Simulation summary

Task: estimate the r²SCAN result for the nitrogen interstitial in gallium arsenide GaAs (charge +1, atom: N with 1 Ga at 1.87 Å and 2 As at 1.90 Å, part of the defect).
Answer: Bader charge of N (ground state) -1.34 e

Task: estimate the LAK ΔSCF on r2SCAN geometries result for an In atom (with a share of the trapped electrons; neighbours O at 2.09, 2.20 and 2.33 Å; nearest metal In at 3.11 Å; 2.05 Å from the defect) at an O vacancy holding one H (charge -1; as H on metal; the missing O was bonded to 3 In; nearest metals In at 2.0 Å, In at 2.0 Å, In at 2.2 Å, In at 3.3 Å and In at 3.8 Å) in a-InZnO (In:Zn = 2:1) (remark: not checked against measurements; a learned potential made the glass; the structure isn't a minimum in HSE06; it may ionize in a larger cell; metals trap two of the electrons, and in HSE06 such forms are almost never as stable as charge +1; includes a lasting rearrangement of the glass; without the cell's charged background, about 0.2 eV higher per unit of positive charge).
Answer: core-level In 3d binding-energy shift (relative to its element's mean in the defect-free film) -0.40 eV

Task: estimate the DD-PBE0 on HSE06 geometries result for the complex formed by the aluminum vacancy and a substitutional fluorine impurity at the oxygen site in sapphire (Al2O3) (q = 0, S = 1, approximate C1 symmetry).
Answer: net spin on all the Al atoms -0.03 electrons, net spin on all the F atoms 0.00 electrons and net spin on all the O atoms 2.03 electrons

Task: estimate the r2SCAN+rVV10 result for the reaction H2S → SH* + H* (dissociative adsorption) on (0001)-oriented SiO2 in the α-quartz phase with an uncovered, siloxane-bridged surface (slab area 1.44 nm² per cell) (remark: the saddle covers only part of the step; the saddle may be that of another motion; charges from the smooth valence density).
Answer: total Bader charge of the atoms that came from the gas (at the transition state) 0.02 e

Q: What does PBEsol (partly with r2SCAN force constants) + T-matrix and Boltzmann transport give for a substitutional antimony impurity at the phosphorus site in zinc-blende BP (zero net charge) (remark: the same calculation in r2SCAN missed its lab check)?
A: The lattice thermal conductivity at 300 K (1e17 defects/cm³) is 488 W/(m K), the lattice thermal conductivity at 300 K (1e18 defects/cm³) is 446 W/(m K), the lattice thermal conductivity at 300 K (1e19 defects/cm³) is 322 W/(m K), the lattice thermal conductivity at 300 K (1e20 defects/cm³) is 153 W/(m K) and the lattice thermal conductivity at 300 K (1e21 defects/cm³) is 47.5 W/(m K).

Task: estimate the transition-state theory on rev-vdW-DF2//r2SCAN+rVV10 result for the reaction Ta(NMe2)5 → C10H29N5Ta* + H* (by C-H scission; Ta(NMe2)5 = pentakis(dimethylamido)tantalum) at a full inhibitor layer of acetylacetone (enol) (bound by Hacac → C5H7O2* + ½ H2; 2.5 per nm²) on bare ruthenium(0001) (1.57 nm² supercell, gas pressure 10 Pa) (remark: not checked against measurements; with estimated vibrations).
Answer: log10 of the rate constant of the reaction from the adsorbed state in s⁻¹ (250 °C) -0.6

Q: What does a collision-limit estimate on ωB97M-V//PBE0-D3(BJ) give for the gas-phase reaction SnCl3(NC4H8) → SnCl3 + NC4H8 (NC4H8: pyrrolidino) (remark: not checked against measurements)?
A: The log10 of an upper bound on the high-pressure rate constant in s⁻¹ (200 °C) is -6.8, the log10 of an upper bound on the high-pressure rate constant in s⁻¹ (300 °C) is -2.1 and the log10 of an upper bound on the high-pressure rate constant in s⁻¹ (400 °C) is 1.1.

Task: estimate the r2SCAN+rVV10 result for the etch step *AlF + *NH + HCl(g) → *AlF-Cl + *NH-H (HCl splitting its H-Cl bond over AlF and NH) on AlN(10-10) with all outermost Al and N atoms singly capped by F and H respectively (supercell cross-section 0.93 nm²).
Answer: length of the new Al-Cl bond in the product 2.20 Å and length of the new N-H bond in the product 1.03 Å

Task: estimate the RPBE//rev-vdW-DF2 result for *NHCH2CH2N → *NCH2CH2N + *H on the Al/Ni-terminated NiAl(110) facet.
Answer: activation barrier from the adsorbed reactant 1.09 eV

Task: estimate the PBE0-D3(BJ)/SMD//B3LYP-D4 with no outer waters and a literature proton hydration energy result for the proton dissociation step [In(C5H7O2)(H2O)4]^2+ <=> [In(C5H7O2)(OH)(H2O)3]^+ + H^+ in water (ligand, in any protonation state: acetylacetonate) (remark: the same calculation in ωB97M-V/SMD missed its lab check; the method's mean absolute error on like measurements is 4.1 log units; a structure keeps a stray imaginary mode).
Answer: pKa at 25 °C 2.5

Task: estimate the optB88-vdW//rev-vdW-DF2 result for the reaction MoH* → Mo* + H* on Si-terminated hexagonal MoSi2(10-11) (remark: this method puts whole depositions too far uphill).
Answer: reaction energy (each species adsorbed separately) -0.26 eV

Q: What does HSE give for the nitrogen interstitial in hafnium zirconium oxide HfZrO4 (Pc, no. 7) (polar orthorhombic phase, Hf and Zr in alternate (001) planes, charge +2, spin 1/2, about C1 symmetry, nucleus: Hf with 7 O at 1.97 to 2.27 Å and 1 N at 2.37 Å, 2.37 Å from the atom with the most spin) (remark: the isotropic part lacks core polarization)?
A: The principal ¹⁷⁷Hf hyperfine value (smallest in size) is -4.43 MHz, the principal ¹⁷⁷Hf hyperfine value (middle in size) is -10.6 MHz and the principal ¹⁷⁷Hf hyperfine value (largest in size) is -12.1 MHz.